Ir<sub>2</sub>Co [#12] by BEEF-vdW -> net spin moment 0.67 Bohr magnetons per atom